- alpha-cristobalite SiO$_2$ (101) surface carrying 4.9 × 10¹⁴ single silanols/cm², band of the symmetric C-H stretch of CH3 bonded to Hf (one mode per cell) at the reacting site after the step O-H* + Hf(MeCp)2Me(OMe) → O-Hf(MeCp)2Me* + MeOH, simulation cell of 1.6 nm²: GGA-PBEsol (remark: such values missed their lab check in r2SCAN+rVV10; the product may have lower forms) harmonic wavenumber 2908 1/cm
- GaAlAs2 (P-4m2) with Cd on 6.25% of the Ga sites (6.8×10²⁰ cm⁻³), ordered alloy, periodic array of neutral dopants, at the undoped r2SCAN lattice, site symmetry -42m: r²SCAN (remark: not checked against measurements) avg. NN bond length at the Cd atom 2.591 Å, displacement of the Cd atom from its ideal lattice site 0.00 Å, average first-shell distance around the replaced atom in the undoped lattice 2.460 Å
- amorphous In-Ga-Zn oxide (In:Ga:Zn = 1:2:1), Zn atom (bonded to 4 O; 2.87 Å from the defect) at interstitial H (charge -1; as a hydroxyl; nearest metals Zn at 2.5 Å, Ga at 2.5 Å, Ga at 2.6 Å, Zn at 2.9 Å and Ga at 3.1 Å): r²SCAN (remark: not checked against measurements; a learned potential made the glass; it may ionize in a larger cell; metals trap two of the electrons, and in HSE06 such forms are almost never as stable as charge +1; includes a lasting rearrangement of the glass; without the cell's charged background, about 0.2 eV higher per unit of positive charge; with the core hole its sign may differ) initial-state Zn 1s core-level shift (CLS) from the mean Zn binding energy in the defect-free film -0.81 eV, initial-state chemical shift of the Zn 1s XPS binding energy from the same atom's defect-free value -0.35 eV
- gaseous MnCp(C2Me2)(CO)⁻, quartet, anion of: (2-butyne)(carbonyl)(cyclopentadienyl)manganese: B2GP-PLYP-D3(BJ)//ωB97X-D3(BJ) (remark: a ground state's spin is unsure) E$_{elec}$(S = 1/2) − E$_{elec}$(S = 3/2) -0.37 eV
- gas-phase protolysis Rh(CH2CHCHCH2)Cp + CH3C(O)OH → Rh(CH2CHCHCH2)(CH3C(O)O) + CpH: ωB97X-D3(BJ) entropy change of the reaction at 298 K and 1 bar 7.5 J/(mol K), zero-point energy correction to the reaction enthalpy -4.8 kJ mol⁻¹
- lone indium (In) atom on free-standing pristine graphene, lattice stretched 2% in both in-plane directions: HSE06+rVV10 on r²SCAN+rVV10 geometries (remark: not checked against measurements) E$_b$ for penetration through the sheet, from the landing site 11.75 eV
- a-In–Ga–Zn–O with cation ratio In:Ga:Zn = 1:4:1, O atom (bonded to 3 Ga; 2.89 Å from the defect) at an O vacancy with one H 2.6 Å away (charge -1; as H on metal; the missing O was bonded to 1 In and 2 Ga; the metals nearest to the vacant site are Ga at 1.4 Å, In at 1.9 Å, Ga at 2.1 Å, Zn at 3.1 Å and Ga at 3.4 Å): HSE06 on r²SCAN geometries (remark: such values missed their lab check; a learned potential made the glass; metals trap two of the electrons, and in HSE06 such forms are almost never as stable as charge +1) oxygen-17 quadrupolar coupling C_Q 5.81 MHz
- a free-standing (110) film of 6 cation layers cut from tetragonal (P42/nmc) Hf0.5Zr0.5O2, indexed on a 3.6 × 3.6 × 5.2 Å cell, Hf and Zr in alternate planes, with 2 × (O added as a peroxide) on each face per 26 Å² cell: r²SCAN+rVV10 (remark: not checked against measurements; it may have no barrier to the lower form; only metastable) relative change in interlayer spacing from the bulk value for cation layers 1 and 2 (layer 1 at the surface, mean of the two faces) -0.6 %, relative change in interlayer spacing from the bulk value for cation layers 2 and 3 (layer 1 at the surface, mean of the two faces) 0.0 %, relative change in interlayer spacing from the bulk value for cation layers 3 and 4 (layer 1 at the surface, mean of the two faces) 0.0 %
- Mo in place of one Si atom 3.4 Å below the Si/Ti-terminated TiSi(210) surface, axes b < c < a: rev-vdW-DF2 height of the molybdenum atom over the uppermost atoms of the pristine surface -3.46 Å, Mo displacement from the ideal lattice site 0.37 Å, nearest Mo–Ti separation 2.50 Å, nearest Mo–Si separation 2.53 Å, Bader charge on Mo -0.88 e, maximum host-atom displacement 0.27 Å
- α-Al$_2$O$_3$ (#167), Zr-for-Al substitution (ZrAl), zero net charge, N↑ − N↓ = 1: r²SCAN distance between Zr and its nearest O neighbour 1.99 Å, Zr–O stretching force constant for the nearest O atom 16.0 eV/Å², distance between Zr and its 2nd closest neighboring O atom 2.07 Å, bond-stretching force constant between zirconium and its 2nd closest oxygen atom 14.1 eV/Å², separation between zirconium and its 3rd closest neighbouring oxygen atom 2.08 Å, Zr–O stretching force constant for the 3rd nearest O atom 12.8 eV/Å²
- amorphous Al2O3 on amorphous InGaZnO4, added F atom (bonded to 1 Ga at 1.93 Å and 1 Zn at 2.11 Å with an angle of 117°; 2.6 Å into the amorphous InGaZnO4 from the interface) at Sn on Ga's site with added F (charge 0; 2.8 Å into the amorphous InGaZnO4 from the interface) in a stack: PBEsol ΔSCF on HSE06 geometries (remark: atoms' shifts narrowly missed their lab check; one small model of the interface; includes a wider rearrangement of the stack) F 1s core-level binding energy referenced to the a-InGaZnO$_4$ VBM (calibrated against one experimental line) 682.50 eV
- CH3CH2OH adsorbed on Rh(111) precovered with 1.9 (MeCp) per nm², 1.57 nm² cell: RPBE//rev-vdW-DF2 (remark: the same calculation in rev-vdW-DF2 missed its lab check on clean surfaces) binding energy to the surface (negative if bound) 0.30 eV